crystal & space group & system & method & remark & result \\
\hline
Ga2S2Te & I41md, #109 & Ti(Ga) center, sublattice concentration 1/12 & r²SCAN & - & calculated gap between filled and empty levels 0.431 eV \\
stannite-type Cu2HgSnTe4 & - & Zr(Hg) center, sublattice concentration 1/4 & r²SCAN & - & calculated gap between filled and empty levels 0.000 eV \\
In2Ga3Al3N8 & R3m & C substituting for N (site 1 of 8), 12.5% C & r²SCAN & - & calculated gap between filled and empty levels 0.000 eV \\
Cd3Zn2S2Te3 & Cm, #8 & H(i)^{×} center, 30-atom simulation cell & LDA & doubtful: the moment doesn't fit the electron count, so bands are partly filled on this k-mesh & calculated gap between filled and empty levels 0.000 eV \\
In2GaAlP4 & Pm, #6 & V(Al)^{×} center (site 2 of 2), 32-atom simulation cell & r²SCAN & - & calculated gap between filled and empty levels 0.000 eV \\
Ru3Sn7 & Im-3m, #229 & Si(Sn) center (7-fold site), sublattice concentration 1/28 & HSE06 & doubtful: the cell isn't fully relaxed & calculated gap between filled and empty levels 0.000 eV \\
Pb2SeTe & C2/m & - & LDA & - & calculated gap between filled and empty levels 0.470 eV \\
PdSe6Br2 & P-1, #2 & S(Br) center, sublattice concentration 1/6 & HSE06+D3(BJ) & - & calculated gap between filled and empty levels 0.714 eV; net spin moment of the cell 1 μB; largest spin moment on one atom 0.334 μB \\
LaPS & Pnma & Si substituting for P, 1 in 8 & r²SCAN & doubtful: the moment doesn't fit the electron count, so bands are partly filled on this k-mesh & calculated gap between filled and empty levels 0.000 eV \\
β-WSi2 & - & Al(W) center, sublattice concentration 1/9 & HSE06 & - & calculated gap between filled and empty levels 0.000 eV \\
Hf3TiS2Se6 & P3m1, #156 & Sb(Se) center (site 4 of 6), sublattice concentration 1/18 & r²SCAN+D3(BJ) & - & calculated gap between filled and empty levels 0.000 eV \\
SnPbS2 & Pmmm, #47 & V(S)^{×} center (next to 6 Pb), 24-atom simulation cell & GGA-PBEsol & - & calculated gap between filled and empty levels 0.000 eV \\
Sn2As2Te5 & P-3m1 & - & r²SCAN & - & calculated gap between filled and empty levels 0.165 eV \\
Na3FeF6 & P21/c & neutral F vacancy (site 1 of 3), 40-atom cell & HISS & - & calculated gap between filled and empty levels 1.026 eV; net spin moment of the cell 19 μB; largest spin moment on one atom 4.324 μB \\
Ga9NAs8 & P31m, #157 & V(As)^{×} center (site 3 of 3), 36-atom simulation cell & r²SCAN+D4 & - & calculated gap between filled and empty levels 0.000 eV \\
WMoS3Se & Imm2, #44 & Fe(Mo) center (site 1 of 2), sublattice concentration 1/4 & HSE06+D3(BJ) & - & calculated gap between filled and empty levels 0.000 eV; net spin moment of the cell 2 μB; largest spin moment on one atom 3.053 μB \\
tetragonal scheelite BiVO4 & - & Co(Bi) center, sublattice concentration 1/4 & GGA-PBEsol & - & calculated gap between filled and empty levels 0.267 eV \\
Cu2HgSnSSe3 & Cm, #8 & - & r²SCAN & - & calculated gap between filled and empty levels 0.000 eV \\
In3Ga2As2Sb3 & C2, #5 & Ge(As) center (next to 4 In), sublattice concentration 1/6 & r²SCAN & - & calculated gap between filled and empty levels 0.000 eV \\
CdIn5Ga2As6Sb2 & Cm, #8 & pair arrangement: intermediate & HSE06 & - & calculated gap between filled and empty levels 0.000 eV \\
trirutile MgBi2O6 & - & Nb(Mg) center, sublattice concentration 1/4 & GGA-PBEsol & - & calculated gap between filled and empty levels 0.000 eV \\
NaGeCl3 & R3c, #161 & V(Ge)^{×} center, 30-atom simulation cell & r²SCAN50 & - & calculated gap between filled and empty levels 5.099 eV \\
pyrite-type PdN2 & Pa-3 & As substituting for Pd, 1 in 16 & HSE06 & - & calculated gap between filled and empty levels 0.000 eV \\
Ni2Se3S & - & freestanding sheet & r²SCAN & - & calculated gap between filled and empty levels 0.195 eV \\
Ti2PtPdGe2 & Pm, #6 & V(Ge)^{×} center (site 7 of 8), 48-atom simulation cell & HSE06 & - & calculated gap between filled and empty levels 0.000 eV \\
CdSe & Fm-3m, #225 & Sb(Se) center, sublattice concentration 1/27 & mBEEF & - & calculated gap between filled and empty levels 0.000 eV \\
SnGeSi14 & R3m, #160 & V(Si)^{×} center (site 14 of 14), 48-atom simulation cell & GFN1-xTB (tight binding) & - & calculated gap between filled and empty levels 0.000 eV \\
Sn2Mo2S5Se3 & Cm & P substituting for S (next to 3 Sn), 1 in 15 & r²SCAN+rVV10 & - & calculated gap between filled and empty levels 0.000 eV \\
ZrGeO4 & I41/a, #88 & vanadium atom occupying a Ge lattice site, sublattice concentration 1/8 & DSH & - & calculated gap between filled and empty levels 5.146 eV; net spin moment of the cell 1 μB; largest spin moment on one atom 0.845 μB \\
K2WO3S & P-1 & Nb substituting for W, 1 in 4 & ωB97X & - & calculated gap between filled and empty levels 7.550 eV; net spin moment of the cell 1 μB; largest spin moment on one atom 0.392 μB \\
BaSrW2O8 & I-4m2, #119 & V(O)^{×} center (site 1 of 2), 36-atom simulation cell & LAK & - & calculated gap between filled and empty levels 2.478 eV \\
Rb2FeSe2O6 & R-3m, #166 & In(Fe) center, sublattice concentration 1/4 & HSE06 & - & calculated gap between filled and empty levels 0.427 eV; net spin moment of the cell 11 μB; largest spin moment on one atom 3.697 μB \\